compound & space group & system & theory & remark & result \\
\hline
*SiClI → *SiI + *Cl on NiSi$_{2}$(111) (Si-terminated) & - & - & RPBE//rev-vdW-DF2 & not checked against measurements & reaction energy with each species adsorbed separately -0.27 eV \\
triclinic ordered Hf$_{0.5}$Zr$_{0.5}$O$_{2}$ & P$\bar{1}$ & H$_{O}$ center, ordered alloy, 2i site coordinated by 1 Hf, 2 Zr and 1 O, mean distance 2.20 Å & r2SCAN with HSE06 band edges & the carriers may be the host's own; a further charge may be stable; this method missed its lab check & most positive stable charge state 1 e; lower limit of the stable charge states -1 e \\
gas-phase protolysis MoOCl4 + CH3CH(CH3)OH → MoO(CH3CH(CH3)O)Cl3 + HCl & - & - & PBE0-D3(BJ)//ωB97X-D3(BJ) & the same calculation in ωB97M-V missed its lab check on transition metals' reaction enthalpies & heat of reaction ΔH at 298 K -38.6 kJ mol⁻¹ \\
melt-quenched amorphous InGaZnO$_{4}$ (quench rate 270 K/ps) & - & Zn atom (bonded to 4 O at 1.90 to 2.19 Å), quenched sample no. 5, free of defects & r2SCAN with semicore states & such values missed their lab check; a learned potential made the glass & QCC C_Q for Zn-67 -32.2 MHz \\
amorphous indium-gallium oxide (3:1 In:Ga) & - & In atom (bonded to 6 O; 3.88 Å from the defect) at an O vacancy (charge +2; the missing O was bonded to 4 In and 1 Ga; nearest metals Ga at 2.2 Å, In at 2.2 Å, In at 2.4 Å, In at 2.5 Å and In at 2.6 Å) & LAK on r2SCAN geometries & such values missed their lab check, which had only other elements; a learned potential made the glass; includes a lasting rearrangement of the glass & indium-115 quadrupolar coupling C_Q 228 MHz \\
electron-induced fragmentation of a free HfCl$_{3}$(NSi$_{2}$H$_{6}$) molecule into HfCl$_{3}$ + NSi$_{2}$H$_{6}$⁺ + 2e⁻ with the ion in a rearranged structure & - & - & PBE0-D3(BJ)//ωB97X-D3(BJ) & not checked against measurements & thermochemical threshold at 0 K 10.77 eV \\
(Al,Ti):Hf$_{0.5}$Zr$_{0.5}$O$_{2}$, tetragonal P42/nmc, 12.5% Al plus 6.25% Ti cation-site substitution with compensating vacancies on 3.12% of O sites & - & σ = 0, single SQS configuration, Hf$_{13}$Zr$_{13}$Al$_{4}$Ti$_{2}$O$_{62}$ & DFT-r2SCAN & not checked against measurements & shortest pseudocubic lattice parameter 5.042 Å; pseudocubic lattice parameter b$_{pc}$, with a$_{pc}$ ≤ b$_{pc}$ ≤ c$_{pc}$ 5.048 Å; max(a$_{pc}$, b$_{pc}$, c$_{pc}$) 5.231 Å \\
Ru & P63/mmc & interstitial Cl at the basal ⟨a⟩ edge dislocation, Burgers vector 1/3⟨11-20⟩, line along ⟨1-100⟩, glide plane (0001), one defect per 9.3 Å of line & r2SCAN on PBEsol geometries & this method missed its lab check in other metals & E$_{b}$ to the dislocation, positive if attractive 5.54 eV \\